Calculated properties

Mo(C6H6)2 on the bare copper (111) surface, undissociated, 1.14 molecules/nm² / r2SCAN+rVV10 / min. nonbonded d(C···Cu), C in adsorbate, Cu in surface: 2.89 Å